At the optB88-vdW level, neutral antisite W on the Ta sublattice (W_Ta) in trigonal S₂Se₂TaW (P3m1) (24-atom cell, from the pure elements) (remark: doubtful: it includes the strain energy of another functional's geometry) shows a formation enthalpy of 0.68 eV.
According to PBEsol, tetragonal Se₄Ta (P4/mcc) has an electronic DOS in a window of about ±0.4 eV centered on the Fermi energy of 0.272 states/eV per atom.
According to PET-MAD-S 1.6 (machine-learned potential), a (0 1 0)-oriented surface of orthorhombic GeSi₅W₃ (Imm2) (4.9 Å film) has a specific surface energy of 2.84 J/m^2.
At the PBE level, monoclinic Al₆NbTi (C2/m) shows an electronic DOS in a window of about ±0.4 eV centered on the Fermi energy of 0.317 states/eV per atom.
According to r2SCAN+D3(BJ), neutral antisite Se on the S sublattice (Se_S) (site 1 of 3) in trigonal ordered GaSe₀.₆₂₅S₀.₃₇₅ (P3m1) (48-atom cell) has a calculated max. energy gap near E_F of 1.560 eV and a calculated energy gap between occupied and unoccupied states of 1.560 eV.
At the PBEsol level, a thin (101̄0)-oriented layer of F₆K₂Rh (about 10 Å thick) shows a net spin moment of 0.11 μB/atom.
According to MACE-MPA-0 (machine-learned potential), a neutral missing Al atom (v_Al) in tetragonal Al₂Ru (I4/mmm) (27-atom cell, Al-rich) has a formation enthalpy of 2.01 eV.
At the r2SCAN+rVV10 level, cubic ordered Ta₀.₇₅Nb₀.₂₅ (Fm3̄m) shows an electronic DOS in a window of about ±0.4 eV centered on the Fermi energy of 1.278 states/eV per atom.
At the r2SCAN+D4 level, a (112̄0)-oriented surface of rhombohedral ordered In₀.₆Ga₀.₄P₀.₄As₀.₆ (R3m) (6.2 Å film) (remark: doubtful: it includes the strain energy of another functional's geometry) shows a specific surface energy of 0.76 J/m^2.
At the rev-vdW-DF2 level, monoclinic S₄SnZr (C2/m) shows an a-axis lattice constant of 13.16 Å, a b-axis length of 3.664 Å, a unit-cell parameter c of 6.441 Å, a calculated density of 4.087 g cm⁻³, an average nearest-neighbor distance of 2.570 Å and a β angle of the conventional unit cell of 117.8 deg.
At the r2SCAN+D3(BJ) level, a freestanding sheet of rhombohedral SSb₂Te₂ (R3m) (1 layer) shows a calculated band gap E_g of 0.98 eV.
At the PBE level, a (0 0 1)-oriented surface of fcc Ni (3.5 Å film) (remark: doubtful: it includes the strain energy of another functional's geometry) shows a specific surface energy of 2.17 J/m^2. As measured, Ni (Fm-3m) has a mean surface energy of 2.28 J/m².
According to PBE+D3(BJ), InGaSeTe (P3m1) has an a-axis lattice constant of 4.047 Å and a unit-cell parameter c of 16.71 Å.
At the AM05 level, TiWRuCu (P4mm) shows an electronic DOS in a window of about ±0.2 eV centered on the Fermi energy of 0.691 states/eV per atom and a ⟨v_F⟩ of 3.299 10⁵ m/s.
According to rev-vdW-DF2, triclinic Al₂Ga₂InN₆Y (P1) has a m_h* (harmonic average over directions) of 1.318 m_0 and an energy of mixing ΔE_mix (reference states: YGaAlN₃ and InGaAlN₃, both in space group P21) of 2.730 meV per atom.
At the HSE06@PBE level, a (1 0 0)-oriented surface of orthorhombic ordered In₀.₅Ga₀.₅P (Pmn2₁) (8.1 Å film) shows a calculated direct band gap of 2.396 eV. Experiment gives bulk In0.5Ga0.5P (alloy, F-43m) a band gap of 1.9 eV (298 K, direct, random alloy (disordered Ga/In)).